orthorhombic SnSiO4 in Cmmm, ε_[100] = -0.5%, uniaxial by r2SCAN -> volume per atom 9.8 Å^3/atom
hexagonal TlGaBiI in P6_3mc by rSCAN (remark: doubtful) -> electronic density of states near the Fermi level (within about 0.2 eV) 0.153 states/eV per atom
tetragonal MgCdSe2 in I-42d by PBEsol+D3 -> volume per atom 26.2 Å^3/atom
tetragonal PtNiGa2 in P4/mmm by MACE-MPA-0 (machine-learned potential) (remark: doubtful: it relaxed to a cell whose proportions differ from the given one's by over 8%) -> volume per atom 13.9 Å^3/atom
Ta3NbCN3 in Cm, at 3 GPa by PBE -> volume per atom 13.1 Å^3/atom
rhombohedral ZnGeSe2 in R-3m by PET-MAD-S 1.6 (machine-learned potential) (remark: without LO-TO splitting) -> highest phonon wavenumber at q = 0 (without LO–TO splitting) 198 cm⁻¹
orthorhombic caesium lead bromide in Pnma, ε_[100] = +1%, uniaxial by PBE (remark: doubtful: the result may have an error that comes from the set-up or the analysis) -> electron band mass 0.68 m_e
rhombohedral InAlPAs in R3m, +1% (0001) biaxial strain by PBEsol -> lowest optical phonon frequency at Γ (imaginary shown as negative) 67.27 cm⁻¹
tetragonal Sc2TaVO8 in I-4 by r2SCAN+rVV10 -> electron band mass 3.43 m_e
trigonal copper aluminum dioxide in P3m1 by PBE -> E_form -1.60 eV atom⁻¹
trigonal cesium scandium double molybdate in P-3m1, ε_[1-100] = -0.5%, uniaxial by HSEsol -> calculated E_g 5.08 eV
rhombohedral Ga2TeS in R-3m by LDA -> electronic density of states near the Fermi level (within about 0.2 eV) 0.434 states/eV per atom, average v_F 8.297 10⁵ m/s, G_VRH 24.72 GPa, Hill Young's modulus E_H 66.07 GPa, second-order elastic constant C11 102.5 GPa, second-order elastic constant C12 53.23 GPa